Calculated properties

crystal; space group; functional; result
MgNiO₂; P4/mmm; r2SCAN+U; "effective mass of holes in the a–b plane 2.0 m₀; hole effective mass along the c axis 0.85 m₀"
TlNi(CO₃)₂; R3̄; HSE06; "largest absolute integrated magnetization in any Ni atomic sphere 1.74 μB; largest absolute integrated magnetization in any Tl atomic sphere 0.26 μB"
C₆H₁₃Cl₂NO; P1̄; r2SCAN+rVV10; "N quadrupolar coupling magnitude 1.46 MHz; highest nuclear quadrupole resonance frequency of nitrogen 1.17 MHz"
Mn₃CrO₆; R3̄; HSE06; "largest absolute integrated magnetization in any Mn atomic sphere 3.39 μB; largest absolute integrated magnetization in any Cr atomic sphere 2.47 μB"